DFT results

Within r²SCAN+U, GeIn2NiO6 (space group P21/c, #14) is found to have a shear modulus of 85 GPa and an elastic modulus (E) of 223 GPa.
the yttrium rhodium silicide Y2RhSi2 (space group C2/m, #12) was studied in DFT-r2SCAN, where its shear modulus equals 72 GPa and its elastic modulus (E) equals 177 GPa.
Within DFT-r2SCAN, the barium magnesium oxide BaMg2O3 (space group C2/m, #12) is found to have a shear modulus of 35 GPa and an elastic modulus (E) of 92 GPa.
Within DFT-r2SCAN, the potassium yttrium beryllium fluoride KYBeF6 (space group P21/m, #11) is found to have a shear modulus of 27 GPa and an elastic modulus (E) of 69 GPa.
Within DFT-r2SCAN, TiNb5 (space group C2/m) is found to have a shear modulus of 26 GPa and an elastic modulus (E) of 74 GPa.
As2SY3 (space group Immm, #71) was studied in r²SCAN+rVV10, where its shear modulus equals 61 GPa and its elastic modulus (E) equals 149 GPa.
the strontium niobium oxide Sr5Nb4O15 (space group P-3c1, #165) was studied in DFT-r2SCAN, where its shear modulus equals 67 GPa and its elastic modulus (E) equals 171 GPa.
PbSi3Te4 (space group Pm-3m, #221) was studied in r²SCAN+rVV10, where its shear modulus equals 41 GPa and its elastic modulus (E) equals 97 GPa.
Within DFT-r2SCAN, the niobium nickel arsenide NbNiAs2 (space group Pnma, #62) is found to have a shear modulus of 84 GPa and an elastic modulus (E) of 215 GPa.
Within DFT-r2SCAN, the rhodium zinc antimonide Rh4Zn3Sb (space group I4/mmm, #139) is found to have a shear modulus of 85 GPa and an elastic modulus (E) of 222 GPa.
Within DFT-r2SCAN, the zirconium tantalum nitride Zr3TaN2 (space group R-3m, #166) is found to have a shear modulus of 77 GPa and an elastic modulus (E) of 204 GPa.
the barium indium oxide Ba8In8O19 (space group Cm, #8) was studied in DFT-r2SCAN, where its shear modulus equals 42 GPa and its elastic modulus (E) equals 109 GPa.
the silver rhodium telluride AgRhTe4 (space group P2/m, #10) was studied in DFT-r2SCAN, where its shear modulus equals 24 GPa and its elastic modulus (E) equals 59 GPa.
the silver tantalum sulfide Ag3TaS4 (space group P-43m, #215) was studied in DFT-r2SCAN, where its shear modulus equals 11 GPa and its elastic modulus (E) equals 28 GPa.
the tin molybdenum oxide Sn3MoO6 (space group C2/c, #15) was studied in r²SCAN+rVV10, where its shear modulus equals 19 GPa and its elastic modulus (E) equals 47 GPa.
Within DFT-r2SCAN, ZrPt8 intermetallic (space group I4/mmm, #139) is found to have a shear modulus of 85 GPa and an elastic modulus (E) of 229 GPa.
PbY2Te4 (space group C2/m) was studied in r²SCAN+rVV10, where its shear modulus equals 18 GPa and its elastic modulus (E) equals 46 GPa.
Within DFT-r2SCAN, kagome metal Bi5CsTi3 is found to have a shear modulus of 15 GPa and an elastic modulus (E) of 37 GPa.
MnFe4Ga intermetallic (space group P-3m1, #164) was studied in DFT-r2SCAN, where its shear modulus equals 70 GPa and its elastic modulus (E) equals 176 GPa.
Within DFT-r2SCAN, LiCd2InSe4 (space group Pmn21) is found to have a shear modulus of 15 GPa and an elastic modulus (E) of 39 GPa.
InGeO3 (space group P-31m) was studied in DFT-r2SCAN, where its shear modulus equals 44 GPa and its elastic modulus (E) equals 117 GPa.
Within DFT-r2SCAN, Hf2CuAl3 intermetallic (space group R-3m, #166) is found to have a shear modulus of 97 GPa and an elastic modulus (E) of 234 GPa.
NOZr3 (space group C2/m, #12) was studied in DFT-r2SCAN, where its shear modulus equals 87 GPa and its elastic modulus (E) equals 225 GPa.
Ta2W3Re2 intermetallic (space group I4/mmm, #139) was studied in DFT-r2SCAN, where its shear modulus equals 149 GPa and its elastic modulus (E) equals 385 GPa.
Within r²SCAN+rVV10, AgBiCl6Cs2 double perovskite is found to have a shear modulus of 12 GPa and an elastic modulus (E) of 32 GPa.
Within r²SCAN+rVV10, SbSn4Te3 (space group R-3m, #166) is found to have a shear modulus of 24 GPa and an elastic modulus (E) of 61 GPa.
Within r²SCAN+D4, the platinum iridium telluride PtIrTe3 (space group R-3m, #166) is found to have a shear modulus of 27 GPa and an elastic modulus (E) of 71 GPa.
Within DFT-r2SCAN, RbPd5Sb3 (space group Cmcm) is found to have a shear modulus of 28 GPa and an elastic modulus (E) of 76 GPa.
Ba3O5Si (space group I4/mcm, #140) was studied in r²SCAN+rVV10, where its shear modulus equals 43 GPa and its elastic modulus (E) equals 111 GPa.
Within DFT-r2SCAN, BrLi3O antiperovskite is found to have a shear modulus of 40 GPa and an elastic modulus (E) of 96 GPa.
Within DFT-r2SCAN, the barium rhodium oxide Ba4RhO6 (space group I4/mmm, #139) is found to have a shear modulus of 45 GPa and an elastic modulus (E) of 117 GPa.
Within r²SCAN+rVV10, the zinc tungsten nitride Zn3WN4 (space group Pmn21, #31) is found to have a shear modulus of 65 GPa and an elastic modulus (E) of 174 GPa.